Computed values

interstitial O near the a-SiO₂/a-InGaZnO₄ interface, 5.7 Å from interface 1 on the amorphous InGaZnO₄ side, bonds to 1 In, 1 O, 1 Zn in charge state +2 and to 2 Ga, 1 In, 1 Zn in charge state -2
functional: HSE
remark: one site in one model; the defect moves or rebonds away from this site
integrated spin density in charge state 0: 0.00 μB
shortest bond length of the O atom, to Zn, charge state 0: 1.934 Å
partial charge of the oxygen atom from intrinsic atomic orbitals, charge state 0: -1.12 e

interstitial H near the interface of pseudomorphic Si on Si0.75Ge0.25(001), Si₀.₇₅Ge₀.₂₅ side of interface 1, 4.1 Å in, coordinated by 2 Si when charged +1 and by 1 Si when charged -1
functional: HSE
remark: one site in one model
integrated spin density in charge state +1: 0.00 μB
shortest bond length of the H atom, to Si, charge state +1: 1.595 Å
partial charge of the hydrogen atom from intrinsic atomic orbitals, charge state +1: -0.14 e

V_O near the a-HfO₂/a-Al₂O₃ interface, within a-HfO₂, 1.9 Å beyond interface 1, first shell of 3 Hf
functional: HSE
remark: one site in one model
integrated spin density in charge state -2: 0.00 μB
shortest Hf-Hf distance across the vacancy in charge state -2: 3.31 Å

H_i in the interfacial region of Si₂N₂O on Si(001), 2.7 Å on the Si side of interface 1, coordinated by 1 N at charge +1 and by 1 Si at charge -1
functional: HSE
remark: one site in one model
integrated spin density in charge state 0: 1 μB
shortest bond length of the H atom, to Si, charge state 0: 1.622 Å
partial charge of the hydrogen atom from intrinsic atomic orbitals, charge state 0: -0.10 e
largest Hirshfeld atomic magnetic moment, on Si, in charge state 0: 0.33 μB